DFT results

| crystal | space group | method | result |
|---|---|---|---|
| La2W2O9 | P-1 | r²SCAN | nearest neighbours (W–O) 1.78 Å; nearest neighbours (La–O) 2.46 Å |
| Ca2Co | C2/m | r2SCAN+rVV10 | nearest neighbours (Co–Co) 2.24 Å; nearest neighbours (Ca–Co) 2.89 Å |
| Bi2NiF8 | C2/m | r2SCAN+U+rVV10 | nearest neighbours (Ni–F) 1.99 Å; nearest neighbours (Bi–F) 2.23 Å |
| orthorhombic perovskite EuNbO3 | - | r²SCAN | nearest neighbours (Nb–O) 2.03 Å; nearest neighbours (Eu–O) 2.54 Å |
| PdO2 | P42/mnm | r²SCAN | nearest neighbours (Pd–O) 1.97 Å |
| trirutile ferrous tantalate | - | r2SCAN+U | nearest neighbours (Ta–O) 1.97 Å; nearest neighbours (Fe–O) 2.10 Å |
| Sr2MgI6 | C2/m | r2SCAN+rVV10 | nearest neighbours (Mg–I) 2.92 Å; nearest neighbours (Sr–I) 3.25 Å |
| magnesium metaphosphate (MgP2O6) | C2/c | r²SCAN | nearest neighbours (P–O) 1.47 Å; nearest neighbours (Mg–O) 1.99 Å |
| CuIr2O6 | P4_2/mnm | r²SCAN | nearest neighbours (Ir–O) 1.92 Å; nearest neighbours (Cu–O) 1.96 Å |
| Cu3Se2 | P-42_1m | r²SCAN | nearest neighbours (Cu–Se) 2.42 Å |
| thortveitite-type scandium digermanate | - | r²SCAN | nearest neighbours (Ge–O) 1.72 Å; nearest neighbours (Sc–O) 2.07 Å |
| Pu3IBr7 | Cm | r2SCAN+rVV10 | nearest neighbours (Pu–Br) 2.89 Å; nearest neighbours (Pu–I) 3.17 Å |